When Rb2PaPuSe4 (P2/m) is calculated with r2SCAN+rVV10, the volume is 31.5 Å³/atom. When triclinic CeBN2 (No. 2) is calculated with r2SCAN meta-GGA, the nearest neighbours (B–N) is 1.44 Å and the nearest neighbours (Ce–N) is 2.36 Å. We ran r2SCAN meta-GGA on monoclinic Ba2Pt2InSn3 (No. 8) and found that its reflectance (450 nm) is 43 %, its reflectance (550 nm) is 44 %, its reflectance (633 nm) is 46 % and its reflectance (650 nm) is 46 %. We ran HSE06 hybrid DFT on orthorhombic CuScSnS3 (No. 36) and found that its calculated least direct gap is 2.13 eV, its calculated band gap with spin-orbit coupling is 1.96 eV and its calculated least direct gap with spin-orbit coupling is 2.12 eV. We ran r2SCAN meta-GGA on tetragonal CoMnN2 (No. 122) and found that its unscreened plasma energy of free electrons is 1.85 eV, its lowest plasmon is 10.16 eV, its sunlight absorbed by an opaque piece is 47 %, its daylight through a 10 nm film is 25 %, its width of hyperbolic range is 0.00 eV and its mean interband ε2 from 800 to 2500 nm is 31. We ran r2SCAN meta-GGA on V3Fe5 (Cmmm) and found that its shear modulus is 98.1 GPa, its Young's modulus is 239 GPa, its Poisson ratio is 0.22, its density is 7.28 g/cm³, its hydrostatic bulk modulus is 143 GPa and its universal anisotropy index is 0.07. We ran r2SCAN meta-GGA on Ce4N2S3 (C2/m) and found that its volume is 23.8 Å³/atom. When monoclinic tin(II) metaphosphate (SnP2O6) (No. 9) is calculated with r2SCAN meta-GGA, the mean Bader charge (Sn) is 1.59 e, the mean Bader charge (P) is 3.87 e and the mean Bader charge (O) is -1.55 e. When tetragonal SrVCoAs2 (No. 119) is calculated with r2SCAN meta-GGA, the net moment is 0.00 μB/atom. When Fe2Rh3Zn (P4/mmm) is calculated with r2SCAN meta-GGA, the reflectance (450 nm) is 60 %, the reflectance (550 nm) is 61 %, the reflectance (633 nm) is 59 % and the reflectance (650 nm) is 59 %. When rhombohedral Sc4MgPdAl2 (No. 166) is calculated with r2SCAN meta-GGA, the resistivity times mean free path along worst axis is 27.3 ×10⁻¹⁶ Ω m². We ran r2SCAN meta-GGA on tetragonal Co2RuAlC (No. 123) and found that its volume is 11.1 Å³/atom.